First-principles data

According to HSE06, Al2 Mo1 Ni1 [#225] ((001) plane strained biaxially by +1%) (remark: without LO-TO splitting) has a highest-frequency Γ mode without LO–TO splitting of 329 1/cm.